{"formula": "monoclinic hafnia", "case": "H interstitial, charge 0, spin 1/2, about C1 symmetry, nucleus: Hf with 7 O at 2.04 to 2.25 Å, 4.29 Å from the atom with the most spin", "xc": "DD-PBE0 on HSE06 geometries", "remark": "this charge is never the stable one; the isotropic part lacks core polarization", "¹⁷⁷Hf isotropic hyperfine parameter a_iso [MHz]": 15.7, "b(¹⁷⁷Hf) in A∥ = a + 2b [MHz]": 1.13}